When orthorhombic Mg₂RuPdZn (Imm2) is calculated with MACE-MPA-0 (machine-learned potential) (remark: doubtful: it relaxed to a cell whose proportions differ from the given one's by over 8%; without LO-TO splitting), the highest optical phonon frequency at Γ is 266 cm⁻¹.
We ran SevenNet-0 (machine-learned potential) on PrAuO3 (R-3c) (remark: without LO-TO splitting) and found that its highest optical phonon frequency at Γ is 428 cm⁻¹.